Within r²SCAN+rVV10, the band of the O-H stretch of weakly hydrogen-bonded OH bonded to Si (the lower in wavenumber of 2 such; one mode per cell) at the reacting site before the step Mg-O-H* + Hf(NMe2)4 → Mg-O-Hf(NMe2)3* + HNMe2 (earlier: MgCp2 binds at O-H and loses Cp as CpH, then H2O replaces the grafted group's Cp with OH, releasing CpH) on α-cristobalite SiO2(101) surface with 4.9 single silanol groups per nm² (computational cell 1.6 nm² in area) (remark: such values missed their lab check in r2SCAN+rVV10; other bonds also changed, which the equation doesn't show) is found to have a harmonic frequency of 3638 cm⁻¹ and a harmonic wavenumber after deuteration (H → D) of 2651 cm⁻¹.